Calculations on TaW₄C₅ (#38) with r2SCAN yield an atomic volume of 10.6 Å3/atom.

With r2SCAN, we obtain for the Rb₃Ag₂H₄I₄F₅(001) surface (#111) a surface energy σ of 0.18 J/m2.

Calculations on Cr₁₀Rh₃Al₂ (#139) with r2SCAN (remark: the magnetic order is undecided) yield a site magnetic moment (max.) of 2.90 Bohr magnetons, a μ_0M_s of 0.45 T and a spin polarization ratio at the Fermi energy (absolute value) of 67 %.

Calculations on Co₆O₇ (#12) with r2SCAN+U+rVV10 yield an atomic volume of 10.2 Å3/atom.

With r2SCAN, we obtain for Mg₃Al₁₄O₂₄ (#8) a bulk modulus of 201 GPa.

With the study of a defect (r2SCAN, against HSE06's band edges), we obtain for interstitial H in ZnBe3Te4 (Pmn21) a formation energy of the defect with the Fermi level at mid-gap, under growth conditions that favour it of 1.62 eV.

With r2SCAN+rVV10, we obtain for Zr₅TiMo₁₂O₄₇Se (#8) a bulk modulus of 28 GPa.

Calculations on the (100) surface of Sc3MgAs4 (Pm-3m) (slab: large) with RPBE yield a RPBE-calculated oxygen adsorption energy ΔE_O* of -0.39 eV.

With r2SCAN+rVV10, we obtain for the Ta₂RuOs(111) surface (#225) a surface energy σ of 2.86 J/m2.

With r2SCAN, we obtain for Ti4Fe3Hg2 (I4/mmm) a ΔHf of -0.14 eV/atom.

With r2SCAN+rVV10, we obtain for Bi₃NbO₅Cl₄ (#11) a ΔHf of -1.77 eV/atom.

With r2SCAN, we obtain for Ti3Au2C2 (P63mc) a shear modulus of elasticity of 79 GPa and a Young modulus of 205 GPa.

With the study of a defect (r2SCAN, against HSE06's band edges), we obtain for N_O in antifluorite Rb₂O (#225) a formation energy of the defect with the Fermi level at mid-gap, under growth conditions that favour it of 3.03 eV.

With r2SCAN+U+rVV10, we obtain for V₂W₂O₁₁ (#2) (no spin) a theoretical density of 5.61 g cm⁻³.

With r2SCAN+U, we obtain for TiSnO₃ (#86) a shear modulus of elasticity of 36 GPa and a Young modulus of 88 GPa.

With r2SCAN+rVV10, we obtain for ordered BaZr₀.₇₅Ti₀.₂₅O₃ (#229) a bulk modulus of 165 GPa.